Simulation summary

crystal  system  method  remark  result
tBuCOOH adsorbed on Ru(0001), with a full layer of H in fcc hollows  coverage 0.99 per nm², intact  rev-vdW-DF2  not checked against measurements  energy of adsorption, negative when adsorption is favorable -0.42 eV
Σ37 (743)[-111] symmetric tilt grain boundary in diamond-cubic Si  -  r2SCAN  may depend on the cell's size  nearest-neighbour Si–Si distance 2.27 Å
otherwise clean Si(001)-(2×1) with one C substituent in the nearest equivalent top site unbonded to the site  reaction SiH3* → SiH2* + H* (decomposition of an adsorbed fragment; the group's H moves to a surface Si atom that is three or more bonds from its site, and its Si atom bonds to a surface Si atom that is bonded to its site) at the two atoms of one dimer (Si-SiH3 and Si-H), 2.36 nm² cell  HSE06-D3(BJ)//r2SCAN+rVV10  r2SCAN+rVV10 missed its lab check on barriers; a bare dimer is flat rather than buckled in some state; a lower path may exist; a spin crossing wasn't calculated; a structure isn't fully relaxed; its electronic state is in doubt; the product isn't quite the equation's  reverse reaction barrier measured from an intermediate 0.41 eV
Al(CH3)3* → Al(CH3)2* + CH3* on Ru-precovered, Al-terminated RuAl(100) (22.3 Ru/nm²)  1.07 nm² cell  RPBE//rev-vdW-DF2  the program warned about an electronic state; an adsorbed state may be short-lived; it may split as it lands; the layer is metastable; no saddle was found on the path  ΔE_max of the proposed path vs. adsorbed reactant 0.11 eV
beta-gallium oxide  oxygen vacancy defect next to an oxygen vacancy defect, on the O site with 3 Ga neighbours at a mean 1.91 Å and the O site with 4 Ga neighbours at a mean 2.01 Å, net spin 1 μB at charge +3 and 0 μB at charge +2, in a metastable form at charge +2  HISS  one charge is never the lowest (negative U); the pair isn't bound at some charges; such values missed their lab check  vertical emission energy for recombination of a conduction band electron with the defect in charge state +3 1.40 eV; vertical excitation energy from the defect level to the CBM, initial charge state +2 4.45 eV
amorphous InGaZnO4 (a-InGaZnO4)  H atom (of a hydroxyl; nearest O at 0.983 and 1.71 Å; its O has Zn at 1.97 Å (which has 4 O), Zn at 2.15 Å (5 O), Ga at 2.18 Å (6 O)) at interstitial H (charge -1; as a hydroxyl; nearest metals Zn at 2.5 Å, Ga at 2.6 Å, Ga at 2.6 Å, Zn at 2.7 Å and In at 3.0 Å)  r2SCAN  such values missed their lab check, which had only other elements; a learned potential made the glass; it may ionize in a larger cell; metals trap two of the electrons, and in HSE06 such forms are almost never as stable as charge +1; includes a lasting rearrangement of the glass  quadrupolar coupling C_Q(²H) 0.230 MHz; electric-field-gradient (EFG) asymmetry η 0.02
4-atom Rh cluster on a free-standing MoS2 monolayer with 1/16 of the top-layer S atoms removed  lowest form found, unreacted with the surface  rev-vdW-DF2  the same calculation in r2SCAN+rVV10 missed its lab check; rests on an intact structure that is metastable against reacting with the surface  ΔE per atom relative to bulk metal 1.62 eV; cohesive energy per atom of the adsorbed cluster, including its bonding to the surface, vs. free atoms (positive = bound) 4.49 eV
bare NiO(100)  reaction Ni* + CH3OH(g) → Ni(OCH3)* + H* (on O) at a top Ni atom (originally bonded to 5 O), 1.38 nm² cell  ωB97M-V//r2SCAN+rVV10  not checked against measurements  reaction energy of ligand uptake 0.45 eV